First-principles data

According to rev-vdW-DF2, hexagonal SrNiO3 (P63/mmc) (at 3 GPa) has a theoretical smallest direct gap of 1.277 eV.

According to HSE06+D3, AlGaS₂Se (Cmc2₁) (+0.8% biaxial strain in the (010) plane) has a theoretical smallest direct gap of 3.377 eV, a hole mass (harmonic mean over directions) of 0.879 m_e, an energy relative to the unstrained cell of 1.231 meV/atom and a mean in-plane stress, positive in tension of 1.351 GPa.

At the HSE06 level, ordered Zn₀.₆Hg₀.₄S₀.₂Te₀.₈ (R3m) shows a theoretical smallest direct gap of 0.632 eV.

At the HSE06 level, ordered CaHf₀.₅Ti₀.₅O₃ (I4/m) (at 6 GPa) shows a theoretical smallest direct gap of 4.688 eV.

According to HSE06, Ga2Al2NAs3 (Cm) has a theoretical smallest direct gap of 0.252 eV.

At the HSE12 level, Cs₂KSnOF₅ (I4mm) (-2.4% uniaxial strain along [110]) shows a theoretical smallest direct gap of 5.251 eV.

At the SCAN+rVV10 level, ordered In₀.₆Ga₀.₄N (C2/m) shows a theoretical smallest direct gap of 0.915 eV.

At the HISS level, C₇H₆N₂O₈ (C2) shows a theoretical smallest direct gap of 3.932 eV.

At the r²SCAN0 level, GeCN₂ (P6₃/mmc) shows a theoretical smallest direct gap of 2.701 eV.

According to AM05, Ba₂Na₂Te₂Se (C2/m) has a theoretical smallest direct gap of 2.021 eV.

At the HSE06 level, PbGeSi₃ (C2/m) shows a theoretical smallest direct gap of 0.737 eV.

Experiment gives Al2TiO5 (Cmcm) a Young's modulus of 13 GPa and a Poisson's ratio of 0.3 (300 to 1260 K, mean over range, likely microcracked ceramic). At the HSE06 level, beta-aluminium titanate (Cmcm) shows a theoretical smallest direct gap of 5.100 eV, a hole mass (harmonic mean over directions) of 0.975 m_e, a shear modulus (Hill average) of 105.4 GPa, a Young's modulus (Hill average) of 269.8 GPa, a Poisson's ratio (Hill average) of 0.280 and a longitudinal speed of sound in a polycrystal of 9.608 km/s.

At the GW (G₀W₀@HSE06) level, Hf2ZrTiO8 (C2/m) (+1.5% biaxial strain in the (001) plane, other dimensions held) shows a theoretical smallest direct gap of 4.548 eV.

At the B3LYP level, CdScPS (R3m) (on the lattice of CdInPS) shows a theoretical smallest direct gap of 3.448 eV.

At the RS-DDH level, CBr4 (C2/c) (at 8 GPa) shows a theoretical smallest direct gap of 4.335 eV.

According to WC, MgSbTe₂I (C2/m) has a theoretical smallest direct gap of 1.260 eV.